First-principles data

MnP-type PtSi(1 0 0), 8.4 Å film by GGA-PBEsol => surface energy 1.78 J m-2
Ga3P2As(0 1 0) (Imm2), 5.9 Å film by GGA-PBE => surface energy 0.77 J m-2
gamma''-Ni3Nb (I4/mmm) by r²SCAN => calculated bandgap energy 0.00 eV
CdZnTe2(11-20) (P3m1), 4.5 Å film by HSE06@PBE => calculated minimum vertical band gap 3.144 eV
zinc-blende CuCl(1 1 0) (F-43m), 9.4 Å film by HSE => ionization potential (IP) 6.42 eV
B2O3 (R-3c), sheet, 4 layers by HSE06@PBE => calculated minimum vertical band gap 7.143 eV
YPb2VO6(0 1 0) (Amm2), 9.3 Å film by vdW-DF (remark: doubtful: it includes the strain energy of another functional's geometry) => surface energy 0.74 J m-2
In2AlAs3(1 0 0) (I-4m2), 4.2 Å film by GGA-PBE => ionization potential (IP) 5.16 eV
FePtNi(11-20) (P3m1), 4.0 Å film by PET-OMat-S (machine-learned potential) => surface energy 2.10 J m-2
RuNi3(1 0 0) (Pmmn), 8.2 Å film by LDA (remark: doubtful: it includes the strain energy of another functional's geometry) => surface energy 2.52 J m-2
ScInAl2O6 (R3), neutral V(In), 40-atom cell by r²SCAN => net spin magnetic moment per cell 3 μB, largest local spin magnetic moment μ_spin 0.625 μB
MoWS4 (P-6m2), neutral Mo(i), under -1% of biaxial strain in the (0001) plane, 24-atom cell, from the pure elements by r²SCAN (remark: doubtful: it includes the strain energy of another functional's geometry) => formation energy E_f 2.84 eV